First-principles data

formula	symmetry	case	method	density of states within about 0.4 eV of the Fermi energy [states/eV per atom]	DOS spin polarization near E$_{F}$ [%]	total spin magnetic moment of the cell [μ_B]	maximum spin magnetic moment on a single atom [μ_B]
AlPd$_{4}$Ti$_{3}$	No. 51	neutral titanium monovacancy ($\mathrm{V_{Ti}}$) (site 3 of 3), supercell of 32 atoms	AM05	1.030	5.54	3.717	0.526